Computed values

We ran DFT-PBEsol on a Ge(Si) center (next to 1 Mo, 5 Pt and 2 Si) in MoPt2Si3 in Pmc21, #26 (substituted fraction x = 1/12) and found that its electronic DOS in a window of about ±0.4 eV centered on the Fermi energy is 0.220 states/eV per atom. We ran DFT-PBEsol on a Mo(Hf) center in HfZr3C4 in Cmmm, #65 (-2.4% biaxial strain in the (110) plane, 1/4 doping) and found that its substitutional energy is 1.79 eV. When a N(O) center (next to 1 Nb and 1 V) in VNbO4 in Imm2, #44 (N doping level: 25%) is calculated with DFT-r2SCAN, the electronic DOS in a window of about ±0.4 eV centered on the Fermi energy is 0.129 states/eV per atom, the spin polarization near the Fermi level is 96.75 %, the net spin magnetisation per cell is 1 μ_B and the largest on-site spin moment is 0.703 μ_B. We ran DFT-PBE on a neutral v(Ca) center in cubic Laves phase CaPd2 (24 atoms per supercell) and found that its electronic DOS in a window of about ±0.4 eV centered on the Fermi energy is 0.484 states/eV per atom.